1. Ag2 Zn1 (space group I4/mmm): r²SCAN V/N 16.1 A^3/atom
2. Cl6 Hg2 Pb1 (space group P1̄): r2SCAN+rVV10 in-plane me* 0.85 m_0, density of states effective mass for electrons 1.2 m_0, NC (300 K) 3.4e+19 cm^-3, energy separation to the next conduction band 0.25 eV, hole effective mass mh* 2.0 m_0, effective mass of holes within the layers 2.0 m_0
3. β-K3AlF6 (space group I4/m): r²SCAN ρ 2.84 g/cm^3
4. C2 Li1 O6 Tl1 (space group R3̄): r²SCAN 2p orbital population per O atom (occupied states) 4.7, mean energy of the filled oxygen 2p states measured from the valence band edge -3.27 eV
5. Au3 In8 La3 (space group C2/m): r²SCAN Fermi-level DOS including spin-orbit effects 0.40 per eV per atom
6. Ca8 Cl1 P5 (space group I4̄): r²SCAN closest Ca–P contact distance 2.82 Å, closest Ca–Cl contact distance 2.98 Å
7. Al1 Ga1 Ni2 Rh2 Ti2 (space group P4̄m2): r²SCAN 3d orbital population per Ti atom (occupied states) 2.8, EF-referenced center of mass of the occupied Ti 3d partial DOS -2.65 eV, 3d orbital population per Ni atom (occupied states) 8.8, EF-referenced center of mass of the occupied Ni 3d partial DOS -2.40 eV, 4d orbital population per Rh atom (occupied states) 8.3, EF-referenced center of mass of the occupied Rh 4d partial DOS -3.42 eV
8. B2 Mg3 O6 (space group Pnnm): r²SCAN computed band gap 6.19 eV
9. NaZn₂(SO₃)₂(OH)·H₂O (space group P1̄): r2SCAN+rVV10 G 23.8 GPa, E 62.1 GPa, Poisson's ratio (μ) 0.31, ρ 3.34 g/cm^3, bulk modulus B 47.6 GPa, universal anisotropy 1.2
10. F6 Hg3 Sn1 Te2 (space group C2/m): r2SCAN+rVV10 computed direct band gap 2.93 eV, computed SOC-corrected band gap 2.64 eV
11. Y3Zn2In4 (space group C2/m): r²SCAN G 47.9 GPa, E 117 GPa, Poisson's ratio (μ) 0.22, ρ 6.75 g/cm^3, bulk modulus B 67.3 GPa, universal anisotropy 0.41
12. Cs1 Na1 S4 W1 (space group P2₁/m): r2SCAN+rVV10 CBM effective mass 1.30 m_0
13. Cu2 S2 Se2 Si1 Zn1 (space group C2): r²SCAN second-order elastic constant C11 125 GPa, second-order elastic constant C12 65.4 GPa, second-order elastic constant C13 49.5 GPa, second-order elastic constant C22 109 GPa, second-order elastic constant C23 65.1 GPa, second-order elastic constant C33 123 GPa
14. SrCaB12 (space group P4/mmm): r²SCAN E_form -0.50 eV/atom
15. C₈H₈Cl₂CuN₄O₈ (space group C2/c): r2SCAN+rVV10 CBM effective mass 45.00 m_0
16. Ag6 F12 Ir1 (space group R3̄): r²SCAN 4d orbital population per Ag atom (occupied states) 9.7, EF-referenced center of mass of the occupied Ag 4d partial DOS -1.78 eV, 5d orbital population per Ir atom (occupied states) 6.5, EF-referenced center of mass of the occupied Ir 5d partial DOS -3.44 eV, 2p orbital population per F atom (occupied states) 5.6, EF-referenced center of mass of the occupied F 2p partial DOS -4.61 eV
17. Ir2 O1 Y6 (space group P2₁/c): r²SCAN G 28.6 GPa, E 76.2 GPa, Poisson's ratio (μ) 0.33, ρ 7.31 g/cm^3, bulk modulus B 75.3 GPa, universal anisotropy 0.69
18. Ni5 Pd1 Te12 (space group C2/m): r2SCAN+rVV10 5p orbital population per Te atom (occupied states) 4.2, EF-referenced center of mass of the occupied Te 5p partial DOS -3.55 eV
19. Li1 S6 Sb2 U1 (space group P2₁/c): r2SCAN+rVV10 V/N 24.1 A^3/atom
20. TiV2As3 (space group Pmc21): r²SCAN E_form -0.70 eV/atom
21. C22H12N2O2S (space group P-1): r2SCAN+rVV10 computed band gap 1.08 eV
22. LaYb3S6 (space group P21/m): r2SCAN+rVV10 average Bader volume of La 20.2 Å^3, average Bader volume of Yb 14.4 Å^3, average Bader volume of S 27.8 Å^3
23. In1 Pd1 Rh1 Ti1 (space group I4̄m2): r²SCAN E_form -0.68 eV/atom
24. O6 Sb1 Sr2 Zn1 (space group P2₁/c): r²SCAN 2p orbital population per O atom (occupied states) 5.2, EF-referenced center of mass of the occupied O 2p partial DOS -1.85 eV